r2SCAN ΔSCF predicts that a Ga atom (neighbours O at 1.79, 1.81 and 1.85 Å; H at 1.69 Å; nearest metal Ga at 3.02 Å; 1.69 Å from the defect) at an O vacancy holding one H (charge -1; as H on metal; the missing O was bonded to 2 Ga and 1 Zn; nearest metals Ga at 1.7 Å, Ga at 1.8 Å, Zn at 3.1 Å, Zn at 3.3 Å and In at 3.4 Å) in amorphous InGaZnO4 of low density (5.24 g/cm³) (remark: not checked against measurements; a learned potential made the glass; metals trap two of the electrons, and in HSE06 such forms are almost never as stable as charge +1; without the cell's charged background, about 0.2 eV higher per unit of positive charge) has a Ga 2p BE shift vs. mean Ga BE of the defect-free film of -0.01 eV.